Computed values

- Be12GeSi8B3C9N3 (P6_3cm, #185), hydrogen interstitial (H_i): r2SCAN, against HSE06's band edges depth of the donor charge transition level from the CBM 1.18 eV, ionization energy of the deepest defect level, measured from the nearer band edge 0.98 eV, EA − EV 0.98 eV, defect formation energy of interstitial hydrogen in the +1 charge state for EF at the top of the valence band 1.57 eV
- double perovskite Sr2YBiO6: r2SCAN+rVV10 shear modulus 69 GPa, elastic modulus 177 GPa
- TaMo4C5 (P63/mmc): r2SCAN shear modulus 224 GPa, elastic modulus 553 GPa
- ErBiS3 (Pnma, #62): r2SCAN+rVV10 crystal density 6.93 g/cm^3
- Tl4SeCl2 (I-42d, #122), (213) face: r2SCAN+rVV10 surface formation energy 0.29 J m-2
- Co5NiPt2 (P2/m, #10): r2SCAN atomic volume 12.1 A^3/atom
- GdAg7ZnSn3Te4Se8 (P1, #1): r2SCAN theoretical band gap 0.42 eV
- Sc3Cu2Ga (Fd-3m): r2SCAN atomic volume 17.5 A^3/atom
- titanite-type MnSi2O5: r2SCAN+U theoretical band gap 4.33 eV
- Pb15Zr16TeO48 (Cm, #8): HSE06 theoretical E_gap with SO coupling 2.12 eV, crystal density 7.85 g/cm^3, energy above the lowest-energy combination of other phases 70 meV atom⁻¹
- In (Pmmm, #47): r2SCAN+rVV10 formation energy per atom 0.03 eV/atom
- PaPdGa4Sb (P4/mmm, #123): r2SCAN shear modulus 41 GPa, elastic modulus 107 GPa
- ZnTe (P4_2/mnm, #136): r2SCAN+rVV10 crystal density 5.40 g/cm^3, energy above the lowest-energy combination of other phases 66 meV atom⁻¹, atomisation energy per atom 2.54 eV/atom; vs lab value: ZnTe (F-43m): cohesive energy 109 kcal/mol, or 2.36 eV per atom; ZnTe (zinc blende, F-43m): density 5.54 g/cm³
- Ti2CuZnGe2 (Pmn21): r2SCAN net spin moment 0.00 μB per atom
- CsGa(SeO4)2 (C2/m, #12): HSE06 theoretical direct gap Eg^dir 5.24 eV
- Na2CuSbTe3 (P2_13, #198): r2SCAN+rVV10 net spin moment 0.00 μB per atom
- OsInGa2 (P-42_1m, #113): r2SCAN+rVV10 atomic volume 19.3 A^3/atom
- SrLu2Hf4S12 (C2/m, #12): r2SCAN+rVV10 net spin moment 0.00 μB per atom
- TiMo5HTe8 (P3_1, #144), (01-12) face: r2SCAN surface formation energy 0.41 J m-2
- Cs2Mg2PtTiSb2O12 (P2, #3): r2SCAN bulk modulus K 73 GPa
- Ho3CuGeS7 (P6_3, #173), (10-10) face: r2SCAN (remark: 4f levels left out) ionisation energy 5.84 eV
- MoSe2 (P31m, #157): r2SCAN+rVV10 crystal density 6.66 g/cm^3, energy above the lowest-energy combination of other phases 151 meV atom⁻¹, atomisation energy per atom 4.39 eV/atom; vs lab value: MoSe2 (P63/mmc): cohesive energy 4.55 eV per atom (heats of formation); MoSe2 (hexagonal, P63/mmc): density 6.9 g/cm³ (298 K)
- Zr2GeO6 (I4_1/a, #88): r2SCAN shear modulus 68 GPa, elastic modulus 185 GPa
- BaAl3Ge (P4/mmm, #123): r2SCAN formation energy per atom -0.34 eV/atom
- ZnSc11N12 (Cmmm, #65): PBEsol shear modulus 140 GPa, elastic modulus 342 GPa
- Cd4ZnO5 (I4/m), (100) surface: r2SCAN+rVV10 surface formation energy 1.20 J m-2
- Ag9Cu3V4O16 (P1, #1): HSE06 theoretical direct gap Eg^dir 1.88 eV, theoretical E_gap with SO coupling 1.77 eV
- SnGe2S3 (Pnma): r2SCAN+rVV10 formation energy per atom -0.35 eV/atom
- ScTaC2 (R-3m): r2SCAN formation energy per atom -0.82 eV/atom
- Ta6WN7 (P-6, #174), hydrogen interstitial (H_i): r2SCAN binding energy of a single interstitial H atom -1.54 eV, excess volume of the cell with one added H atom over the pristine cell 2.8 Å3, ΔM_tot of the cell on adding one H atom 0.00 Bohr magnetons
- Ta3C2 (P6_3/mmc, #194): r2SCAN atomic volume 12.7 A^3/atom
- Pt3Te2 (R32, #155): r2SCAN shear modulus 38 GPa, elastic modulus 102 GPa